Calculated properties

compound	space group	theory	remark	ΔEf [eV per atom]
intermetallic ScRhCd₄	F-43m, no. 216	SCAN	doubtful: it includes the strain energy of another functional's geometry	-0.16
Ga2Al4N5As	Cm	PET-OMat-S (machine-learned potential)	-	-0.83
intermetallic BaCaCu₂Zn₂	P-3m1, no. 164	r2SCAN+SOC	-	-0.14
Y₄S₄TeSe	C2/m, no. 12	HSE	-	-2.21
Ir₄SbAs₃Se₄	R3, no. 146	N12	-	-0.46
tungsten titanium silicide WTiSi₂	P2₁/m, no. 11	GGA-PBEsol	-	-0.47
Ge₃SeTe₂	C2/c, no. 15	MS1	doubtful: it includes the strain energy of another functional's geometry	-0.07
intermetallic Hf₃ZrAu₄Al₄	Imm2, no. 44	r²SCAN	-	-0.62
sodium silver scandium chloride Na₂AgScCl₆	R-3, no. 148	GGA-PBEsol	-	-1.70
CaAg2SiSTe3	Cm	r²SCAN	-	-0.61
intermetallic IrIn₂	P-62m, no. 189	PET-MAD-S 1.6 (machine-learned potential)	-	-0.18
intermetallic Zr₃Ag₂PdAl₃	P-62m, no. 189	BLYP	-	-0.45
gold indium gallium selenide Au₂InGaSe₄	I-4, no. 82	HSE	-	-0.40
SrPtAuZn	R3m	HSE	-	-0.67
Al₄N₃As	Pmm2, no. 25	r²SCAN	-	-1.09
intermetallic Sr₂MgLi	P4mm, no. 99	r²SCAN	-	0.00